Calculated properties

crystal	symmetry	functional	calculated least direct gap [eV]
CrTeCl	I4_1md	DFT-HSE06	2.03